Within HSE06+D3(BJ), HfV2S3Se3 in P3m1 (remark: doubtful: it includes the strain energy of another functional's geometry) is found to have an E_f of -1.2 eV/atom.